{"compound": "SiO2", "space_group": "I41/amd", "system": "relaxed from anatase", "method": "DFT (r2SCAN)", "energy of formation [eV/atom]": -2.81, "expt.": "SiO2 (low quartz (α-quartz), P3121): formation enthalpy -910.9 kJ/mol (298 K)"}